- ZrN (Fm-3m), S migration by the interstitial mechanism, at rest S takes a site of N and pushes that atom out, at the highest saddle for diffusion in three dimensions, S next to 4 N and 4 Zr, host N displaced off the lattice sites: r2SCAN meta-GGA minimum S-N distance 2.24 angstrom, minimum S-Zr distance 2.27 angstrom, off-centre distance of sulfur from the closest ideal nitrogen site (vacated) 1.34 angstrom, S jump distance 1.71 angstrom